DFT results

1. TiWP2 (space group P-3m1): GGA-PBEsol ρ(300 K) 29.9 μΩ cm
2. CuGe2SrZn (space group I-4m2, No. 119): r²SCAN ρ(300 K) 15.0 μΩ cm
3. Cu2IrTa (space group I4/mmm, No. 139): r²SCAN ρ(300 K) 30.5 μΩ cm
4. HfNbP2 (space group R3m, No. 160): GGA-PBEsol ρ(300 K) 37.9 μΩ cm
5. Ir2Nb3Ta3 (space group Pmm2, No. 25): r²SCAN ρ(300 K) 22.1 μΩ cm
6. IrSi2Ta (space group Pmc2_1, No. 26): r²SCAN ρ(300 K) 88.7 μΩ cm
7. LaSn (space group Cmcm, No. 63): GGA-PBEsol ρ(300 K) 51.7 μΩ cm
8. NbTaV (space group I4mm, No. 107): GGA-PBEsol ρ(300 K) 26.9 μΩ cm
9. D022 TaPd3 (space group I4/mmm): GGA-PBEsol ρ(300 K) 9.7 μΩ cm
10. Nb4TaCN4 (space group P-6m2): GGA-PBEsol ρ(300 K) 21.1 μΩ cm
11. MoRh2 (space group Cmcm, No. 63): GGA-PBEsol ρ(300 K) 21.8 μΩ cm
12. GaPd5Y (space group P4/mmm, No. 123), on the lattice of YPd5Si: r²SCAN ρ(300 K) 9.5 μΩ cm
13. AgPtPd2 (space group P4/mmm): GGA-PBEsol ρ(300 K) 6.4 μΩ cm
14. TiVMo6 (space group P4/mmm): GGA-PBEsol ρ(300 K) 5.7 μΩ cm
15. anti-CdI2-type CTa2: GGA-PBEsol ρ(300 K) 14.7 μΩ cm; vs expt.: resistivity 49 μΩ cm (293 K)
16. Ir2PtCuAl4 (space group C222): GGA-PBEsol ρ(300 K) 17.3 μΩ cm
17. SrCu2In2 (space group I4/mmm), on the lattice of SrIr2In2: GGA-PBEsol ρ(300 K) 12.0 μΩ cm
18. Co2NbSi2 (space group I4/mmm, No. 139): r²SCAN ρ(300 K) 13.6 μΩ cm
19. Al4IrPt (space group C2/m, No. 12): r²SCAN ρ(300 K) 40.3 μΩ cm
20. Rh3In2S2 (space group R-3m): r²SCAN ρ(300 K) 60.2 μΩ cm
21. Ga4Rh3Ru (space group P4/mmm, No. 123): GGA-PBEsol ρ(300 K) 11.1 μΩ cm
22. NbMo (space group Amm2): r²SCAN ρ(300 K) 6.2 μΩ cm
23. N5Nb4Ti (space group Amm2, No. 38): r²SCAN ρ(300 K) 33.6 μΩ cm
24. Al2Ru4TiW (space group P4/mmm, No. 123): GGA-PBEsol (remark: doubtful) ρ(300 K) 25.2 μΩ cm